Computed values

| formula | space group | theory | remark | result |
|---|---|---|---|---|
| Ac₂UO₆ | Immm, no. 71 | HSE06 | - | computed minimum direct band gap 3.19 eV; computed band gap with SOC 2.90 eV; computed lowest direct energy gap with spin–orbit effects 3.00 eV |
| Pd₂Sc₂O₇ | Fd-3m, no. 227 | HSE06 | - | computed minimum direct band gap 3.07 eV; computed band gap with SOC 3.06 eV |
| Cs2KVI6 | C2/m | HSE06 | - | computed minimum direct band gap 1.96 eV; computed band gap with SOC 1.83 eV |
| K2Hg2(SO3)Cl4 | P21/m | HSE06 | - | computed minimum direct band gap 3.92 eV; computed band gap with SOC 3.49 eV; computed lowest direct energy gap with spin–orbit effects 3.93 eV |
| LiCrW₂O₈ | C2/c, no. 15 | HSE06 | - | computed minimum direct band gap 3.92 eV; computed band gap with SOC 3.77 eV |
| CoF3 | C2/c | r²SCAN+U | - | computed minimum direct band gap 2.49 eV |
| K3La2DyTe6 | C2/m | r²SCAN+rVV10 | 4f levels left out | computed minimum direct band gap 2.21 eV; computed band gap with SOC 1.55 eV; computed lowest direct energy gap with spin–orbit effects 2.08 eV |
| YTcO₄Br | C2/m, no. 12 | HSE06 | - | computed minimum direct band gap 1.54 eV |
| Bi₂TeSeCl₂ | P3m1, no. 156 | HSE06 | - | computed minimum direct band gap 1.67 eV; computed band gap with SOC 0.67 eV; computed lowest direct energy gap with spin–orbit effects 0.70 eV |
| Cs₂CePr₂Se₆ | C2/m, no. 12 | r²SCAN+rVV10 | 4f levels left out | computed minimum direct band gap 1.19 eV |
| C₁₆H₁₂B₂Mn₂O₆ | P2₁/c, no. 14 | r²SCAN+rVV10 | - | computed minimum direct band gap 3.35 eV |
| NaPtPS₄ | I4/mcm, no. 140 | HSE06 | - | computed minimum direct band gap 2.88 eV; computed band gap with SOC 2.61 eV; computed lowest direct energy gap with spin–orbit effects 2.85 eV |
| BaPr2ZnO5 | I4/mcm | HSE06 | 4f levels left out | computed minimum direct band gap 4.71 eV |
| CsCm₂Ti₂NbO₁₀ | Cm, no. 8 | r2SCAN | - | computed minimum direct band gap 2.02 eV |
| Cr₂TiO₅ | Cmcm, no. 63 | HSE06 | - | computed minimum direct band gap 3.09 eV |
| Rb₂MoO₂S₂ | C2/c, no. 15 | HSE06 | - | computed minimum direct band gap 3.15 eV; computed band gap with SOC 2.90 eV |
| NaAlSeS | Cc, no. 9 | HSE06 | - | computed minimum direct band gap 4.15 eV; computed band gap with SOC 4.11 eV |
| Cu3SiO4 | I-42m | HSE06 | - | computed minimum direct band gap 0.64 eV |
| NaTlB2Br8 | R-3 | HSE06 | - | computed minimum direct band gap 5.58 eV; computed band gap with SOC 4.90 eV; computed lowest direct energy gap with spin–orbit effects 4.94 eV |
| MgNiO3 | Pnma | HSE06 | - | computed minimum direct band gap 1.20 eV; computed band gap with SOC 1.11 eV; computed lowest direct energy gap with spin–orbit effects 1.21 eV |
| BaCaO₂ | Pnma, no. 62 | GW (G0W0@r²SCAN) | - | computed minimum direct band gap 4.86 eV; quasiparticle residue at the top of the valence band 0.76; Z factor at the conduction band edge 0.84; computed band gap with SOC 4.86 eV; computed lowest direct energy gap with spin–orbit effects 4.86 eV |
| K3BaI4 | P63/mmc | HSE06 | - | computed minimum direct band gap 1.22 eV; computed band gap with SOC 0.35 eV |
| Tl₂AcMnO₆ | P1, no. 1 | HSE06 | - | computed minimum direct band gap 1.65 eV; computed band gap with SOC 1.59 eV |
| Zn₂IrBr₈ | C2/m, no. 12 | HSE06 | - | computed minimum direct band gap 1.06 eV |
| RbFePaO₅ | C2/c, no. 15 | r²SCAN+U | - | computed minimum direct band gap 0.53 eV; computed band gap with SOC 0.33 eV |
| LiNO₂·H₂O | P2₁/c, no. 14 | HSE06 | - | computed minimum direct band gap 4.82 eV; computed band gap with SOC 4.80 eV |
| AgOs₂F₁₂ | P-1, no. 2 | HSE06 | - | computed minimum direct band gap 0.66 eV |
| beta-tin(II) tetraborate | - | HSE06 | - | computed minimum direct band gap 5.45 eV; computed band gap with SOC 4.75 eV; computed lowest direct energy gap with spin–orbit effects 5.41 eV |
| Li₂Sc₂NpS₆ | C2/m, no. 12 | HSE06 | - | computed minimum direct band gap 2.88 eV |
| RbK₂SbBr₈ | P-1, no. 2 | r²SCAN+rVV10 | - | computed minimum direct band gap 0.99 eV; computed band gap with SOC 0.89 eV |
| K₂BaPu₂O₇ | I4/mmm, no. 139 | r2SCAN | - | computed minimum direct band gap 0.76 eV; computed band gap with SOC 0.48 eV |
| ScNpO₃ | Pnma, no. 62 | HSE06 | - | computed minimum direct band gap 3.19 eV |